Simulation summary

Pt$_\text{i}$ in 3C-SiC (charge +2, no free-carrier scattering) was studied in HSE06 (partly with r2SCAN force constants) + T-matrix and Boltzmann transport (remark: the same calculation in r2SCAN missed its lab check on dopants that give free carriers; the defect's scattering is probably a little low; may not be converged in the phonon mesh; from a small supercell, whose images affect the defect strongly), where its lattice thermal conductivity at 300 K (1e17 defects/cm³) equals 535 W/(m K), its lattice thermal conductivity at 300 K (1e18 defects/cm³) equals 497 W/(m K), its lattice thermal conductivity at 300 K (1e19 defects/cm³) equals 351 W/(m K) and its lattice thermal conductivity at 300 K (1e20 defects/cm³) equals 130 W/(m K).
Within HSE06 (partly with r2SCAN force constants) + T-matrix and Boltzmann transport, F$_\text{i}$ in α-Al$_{2}$O$_{3}$ (charge +1, no free-carrier scattering, 1e20 defects/cm³) (remark: the same calculation in r2SCAN missed its lab check on dopants that give free carriers; the defect's scattering is probably a little low; may not be converged in the phonon mesh) is found to have a lattice thermal conductivity at 300 K (perpendicular to c) of 27.4 W/(m K) and a lattice thermal conductivity at 300 K (along c) of 29.7 W/(m K).